Simulation summary

At the rev-vdW-DF2 level, the band of the umbrella of SiH3 bonded to Ge (one mode per cell) at the reacting site after the step SiH4(g) → SiH3* + H* (at the two atoms of one dimer (bare Si and bare Ge)) on otherwise H-terminated Si(001)-2×1 (supercell cross-section 2.4 nm²) (remark: the product may have lower forms) shows a harmonic frequency of 826 1/cm.

At the rev-vdW-DF2 level, the band of the rock of CH3 bonded to N (mixed with the rock of CH3 bonded to C; the lower in wavenumber of 2 such; 4 modes per cell) at the reacting site before the step O-H* + O-Hf(NEtMe)3* → (O)2Hf(NEtMe)2* + HNEtMe (earlier: Hf(NEtMe)4 binds at O-H and loses NEtMe as HNEtMe) on a-SiO2 with 4.1 surface OH sites per nm² (supercell cross-section 1.5 nm²) (remark: such values missed their lab check in r2SCAN+rVV10; one small patch, and a learned potential made the glass) shows an intensity-weighted mean harmonic frequency of 1085 1/cm.

According to HSE06 at r2SCAN's lattice, a vacancy on the O sublattice complexed with a H interstitial in ordered Hf0.5Zr0.5O2 (Pc) (polar orthorhombic phase, Hf and Zr in alternate (001) planes, charge -3, at a 3-fold site of O, C1 symmetry, local vibrational mode: the 3rd highest of 3) (remark: may lie within the host's longitudinal optical band) has a harmonic vibrational frequency (96-site supercell, single k-point) of 806 1/cm.

At the GGA-PBEsol level, the band of the rock of CH3 bonded to Si (the highest in wavenumber of 3 such; 3 modes per cell) at the reacting site after the step O-H* + SiMe3(NMe2) → O-SiMe3* + HNMe2 on hydroxylated MgO(111), with 13.1 bridging OH per nm² (supercell cross-section 0.9 nm²) (remark: such values missed their lab check in r2SCAN+rVV10; the product may have lower forms) shows an intensity-weighted mean harmonic frequency of 803 1/cm.

According to r2SCAN+rVV10, the band of the rock of CH2 bonded to C and N (mixed with the rock of CH3 bonded to C; 3 modes per cell) at the reacting site after the step Hf(NEtMe)4 → Hf(NEtMe)3* + NEtMe* on bare beta-Si3N4 (0001) (supercell cross-section 1.5 nm²) (remark: such values missed their lab check in r2SCAN+rVV10; the product may have lower forms) has an intensity-weighted mean harmonic frequency of 788 1/cm and a harmonic frequency of the deuterated isotopologue (D replacing H) of 588 1/cm.

According to r²SCAN, interstitial H in zinc-blende SiGe (F-43m) (an ordered alloy, charge +1, C3v symmetry, local vibrational mode: the 2nd highest of 3, mostly of atoms other than the defect's H, in a phonon gap) (remark: its lab check passed, but had no case like this) has a harmonic vibrational frequency of 330 1/cm, a harmonic vibrational frequency of the deuterated defect (H → D) of 328 1/cm and a harmonic vibrational frequency with silicon-30 substituted for silicon-28 at a site 1.56 Å from the defect's hydrogen atom of 323 1/cm.

According to ωB97X-D3(BJ), gaseous PH2Br⁺ (doublet, cation of: bromophosphine) has a harmonic frequency 1 of 6 (lowest to highest) of 522 1/cm, a harmonic frequency 2 of 6 (lowest to highest) of 688 1/cm, a harmonic frequency 3 of 6 (lowest to highest) of 716 1/cm, a harmonic frequency 4 of 6 (lowest to highest) of 1055 1/cm, a harmonic frequency 5 of 6 (lowest to highest) of 2488 1/cm and a harmonic frequency 6 of 6 (lowest to highest) of 2537 1/cm.

At the ωB97X-D3(BJ) level, gaseous LaI2⁻ (singlet, anion of: lanthanum diiodide) shows a harmonic frequency 1 of 3 (lowest to highest) of 16 1/cm, a harmonic frequency 2 of 3 (lowest to highest) of 136 1/cm and a harmonic frequency 3 of 3 (lowest to highest) of 200 1/cm.

At the r2SCAN+rVV10 level, the band of the skeletal bend at CH bonded to two C and Hf (mixed with the skeletal bend at Hf bonded to six C and four O; bend of CH bonded to two C and Hf; the higher in wavenumber of 2 such; one mode per cell) at the reacting site after the step O-H* + Hf(MeCp)2Me(OMe) → O-Hf(MeCp)2(OMe)* + CH4 on hydroxyl-terminated α-Al2O3(0001) (15.3 μ-OH/nm²) (supercell cross-section 1.4 nm²) (remark: such values missed their lab check in r2SCAN+rVV10; the product may have lower forms) shows a harmonic frequency of 872 1/cm.

At the RPBE at r2SCAN's lattice level, Na substituting for Cu complexed with a H interstitial in Cu2O (Pn-3m) (charge 0, C1 but nearly Cs symmetry, local vibrational mode: the 3rd highest of 3) shows a harmonic vibrational frequency of 878 1/cm.

At the r²SCAN level, antisite C on the Si sublattice complexed with Ti substituting for Si in 4H-SiC (4H polytype, charge 0, C1 symmetry, local vibrational mode: the 2nd highest of 5 found about its light atoms, mostly of atoms other than the defect's C, in a phonon gap) (remark: its lab check passed, but had no case like this; the defect has a further local mode, which wasn't calculated) shows a harmonic vibrational frequency of 707 1/cm.

According to ωB97X-D3(BJ), gaseous CHBr2⁻ (singlet, anion of: dibromomethyl radical) has a harmonic frequency 1 of 6 (lowest to highest) of 149 1/cm, a harmonic frequency 2 of 6 (lowest to highest) of 460 1/cm, a harmonic frequency 3 of 6 (lowest to highest) of 473 1/cm, a harmonic frequency 4 of 6 (lowest to highest) of 996 1/cm, a harmonic frequency 5 of 6 (lowest to highest) of 1172 1/cm and a harmonic frequency 6 of 6 (lowest to highest) of 3003 1/cm.